Computed values

crystal & system & method & remark & shortest Cu-Al distance [Å] & shortest Cu-Sc distance [Å] & Bader charge of the Cu solute [e] & expansion normal to the boundary, relative to the clean one [Å] \\
\hline
Cu replacing Al at the Σ = 11 (113)[1$\bar{1}$0] symmetrical tilt grain boundary in Cu3Au-type Al$_3$Sc & solute coverage of 1.81 nm⁻² & r2SCAN & the solute's site lies off the boundary plane & 2.60 & 2.87 & -0.99 & -0.06 \\